| Formula | Space group | Theory | Result |
|---|---|---|---|
| C3Cr2V2 | Cmcm | r²SCAN | atomisation energy per atom 5.85 eV atom⁻¹; density of states at the Fermi level 0.511 per eV per atom |
| MnFe64Si63 | Pm-3m | r²SCAN | atomisation energy per atom 4.92 eV atom⁻¹ |